Computed values

We ran PBEsol on w-Al0.67Sc0.33N:(Hf,C) with Hf substituting 2.08% of cations and C substituting 2.08% of anions (0 GPa, Al31Sc16HfCN47 quasirandom supercell, single configuration, one polar domain) (remark: not checked against measurements) and found that its piezoelectric coefficient e33 is 2.97 C m⁻², its piezoelectric coefficient e31 is -0.79 C m⁻², its piezoelectric coefficient e15 is -0.22 C m⁻² and its clamped-film piezoelectric coefficient e31,f is -3.07 C m⁻².
We ran r2SCAN+rVV10 on polar orthorhombic (Pca21) HfO2 with Pr on 6.25% of the cation sites and compensating vacancies on 1.56% of the O sites (cell and ions relaxed to zero stress, single Hf30Pr2O63 SQS cell, single-domain state, 1 along the long axis, 3 along P measured from the fluorite phase) (remark: not checked against measurements) and found that its piezoelectric coefficient e33 is -1.50 C m⁻², its piezoelectric coefficient e31 is -1.57 C m⁻², its piezoelectric coefficient e32 is -1.53 C m⁻², its piezoelectric coefficient e15 is -0.27 C m⁻² and its piezoelectric coefficient e24 is 0.59 C m⁻².